{"formula": "Mg5Pd2", "sg": "No. 194", "xc": "DFT-r2SCAN", "hyperbolic window width [eV]": 0.00}
{"formula": "EuNi2Ge2", "sg": "No. 139", "xc": "DFT-r2SCAN", "hyperbolic window width [eV]": 0.00}